| crystal | symmetry | case | functional | remark | result |
|---|---|---|---|---|---|
| tetragonal Ag3GaTe4 | I-42m | phosphorus on the tellurium site, 1 of 16 replaced | DFT-r2SCAN | - | density of states within about 0.4 eV of the Fermi level 0.579 states/eV per atom |
| monoclinic La8AgCu2 | C2/m | (010) surface plane, 7.7-Å-thick slab | N12 | doubtful: it includes the strain energy of another functional's geometry | surface energy 0.86 J/m2 |
| tetragonal Ti3TaRu2 | P4/mmm | (110) surface plane, 6.5-Å-thick slab | r2SCAN+SOC | - | surface energy 2.56 J/m2 |
| trigonal K3TiTa2O9 | P-3m1 | neutral titanium on the potassium site (site 1 of 2), 30-atom simulation cell, with respect to the elemental phases | r2SCAN+D3(BJ) | - | formation energy -3.92 eV |
| tetragonal Fe3GaAl2 | P4/mmm | - | DFT-PBEsol | - | lattice constant a 2.853 Å; lattice constant c 8.514 Å |
| rhombohedral Y2SnN | R-3m | (11-20) surface plane, 5.2-Å-thick slab | MACE-MPA-0 (machine-learned potential) | - | surface energy 1.12 J/m2 |
| rhombohedral Sn2HfSiO6 | R3 | - | DFT-HSE06 | - | computed band gap 2.85 eV |
| triclinic NiIrCu12 | P-1 | - | DFT-r2SCAN | - | density of states within about 0.4 eV of the Fermi level 0.517 states/eV per atom; energy of mixing from NiCu6 and IrCu6 in the C2/m structure -2.811 meV/atom |